First-principles data

Compound; Symmetry; Method; Density of electronic states g(E) within roughly 0.2 eV on either side of the Fermi level [states/eV per atom]; Direction-averaged Drude plasma frequency [eV]; Intraband plasma frequency ωp (E ∥ ab) [eV]; Orientationally averaged ρλ figure of merit [10⁻¹⁶ Ω m²]; (ρλ)_ab [10⁻¹⁶ Ω m²]; (ρλ)_c [10⁻¹⁶ Ω m²]
Nb₃Rh₂Pt; P4/mmm, #123; DFT (r2SCAN); 0.810; 6.721; 6.958; 6.634; 6.233; 7.615